First-principles data

We ran PBE on cubic Fe8Mn15Lu6 (No. 225) and found that its lattice constant a is 11.76 Å.

We ran PBEsol on tetragonal TiHfN2 (No. 123) and found that its lattice constant a is 3.094 Å, its lattice constant c is 4.366 Å, its density is 10.11 g/cm³, its mean distance to the nearest neighbour is 2.183 Å, its shortest distance from N to its first shell of neighbours is 2.183 Å and its longest distance from N to its first shell of neighbours is 2.188 Å.

We ran PBE+D3(BJ) on hexagonal ReV3S4Se4 (No. 187) and found that its lattice constant a is 3.233 Å, its lattice constant c is 23.84 Å, its density is 6.025 g/cm³ and its mean distance to the nearest neighbour is 2.409 Å.

We ran PBEsol on monoclinic HfZrGe2Si2 (No. 5) and found that its lattice constant a is 5.110 Å, its lattice constant b is 8.710 Å, its lattice constant c is 5.174 Å, its density is 7.812 g/cm³, its mean distance to the nearest neighbour is 2.670 Å and its β of the conventional cell is 119.6 °.